DFT results

DFT-PBEsol predicts that O interstitial in a TiN(111)-electroded amorphous HfO2 stack with 5.2 extra O atoms per nm² of area (1.3 Å from the outermost electrode layer at interface 1, areal density 8.6×10¹³ cm⁻²) (remark: one site in one model; the defect moves or rebonds away from this site; includes a wider rearrangement of the stack; not checked against measurements) has a formation energy at the Fermi energy of the electrode, using the O2 molecule as the chemical potential reference of -5.27 eV.
DFT-HSE06 predicts that a vacancy on an O site in a stack of m-HfO2(001) with TaN(001) electrodes on both sides (N = 7.5×10¹³ cm⁻², m-HfO2 site coordinated to 3 Hf, 4.6 Å from the electrode's outermost plane at interface 2) (remark: one site in one model; not checked against measurements) has a formation energy at the Fermi energy of the electrode, using the O2 molecule as the chemical potential reference of 6.73 eV, a scavenging energy for moving this site's O to an interstitial site inside the electrode (negative = favourable) of 4.67 eV, an energy cost of moving oxygen from this site into an existing nitrogen vacancy in the electrode (negative when favourable) of 4.26 eV and a ΔE for O transfer from this site to the nearest interface (negative = exothermic) of 1.06 eV.
DFT-HSE06 predicts that interstitial oxygen in an a-ZrO2 stack contacted on both sides by TiN(001) electrodes (3.2 Å deep in the electrode from interface 1, areal density 8.6×10¹³ cm⁻²) (remark: one site in one model; far spins add noise; not checked against measurements) has a formation energy at the Fermi energy of the electrode, using the O2 molecule as the chemical potential reference of 1.57 eV.
DFT-PBEsol predicts that a Ti vacancy in a stack of monoclinic HfO2(001) between Ti3AlC(001) electrodes (in the outermost electrode layer at interface 1, site coordinated by 4 Al, 1 C and 1 O, areal density 7.5×10¹³ cm⁻²) (remark: one site in one model; includes another atom's leaving its site; not checked against measurements) has a formation energy at the electrode's Fermi level (against hcp Ti) of 2.97 eV.
DFT-r2SCAN predicts that interstitial O in a stack with an a-HfO2 dielectric and W(110) top and bottom electrodes (1.2 Å from the outermost electrode layer at interface 1, areal density 8.8×10¹³ cm⁻²) (remark: one site in one model; includes a wider rearrangement of the stack; not checked against measurements) has a formation energy at the Fermi energy of the electrode, using the O2 molecule as the chemical potential reference of -4.51 eV.
DFT-r2SCAN gives N on O's site in a stack of orthorhombic Hf0.5Zr0.5O2 between TiN(111) electrodes with 5.6 more O per nm² (4.0 Å from the electrode's outer plane at interface 1, in the orthorhombic Hf0.5Zr0.5O2, at a site bonded to 2 Hf + 1 Zr, 6.3×10¹³ per cm²) (remark: one site in one model; not checked against measurements) a formation energy at the metal gate Fermi level, chemical potentials from N2 and O2 molecules of 2.54 eV.
LAK gives interstitial H in a stack of orthorhombic Hf0.5Zr0.5O2 between W(001) electrodes with 6.0 more O per nm² (3.1 Å deep in the electrode from interface 2, areal density 7.5×10¹³ cm⁻²) (remark: one site in one model; not checked against measurements) a formation energy at the Fermi energy of the electrode, using the H2 molecule as the chemical potential reference of 0.84 eV.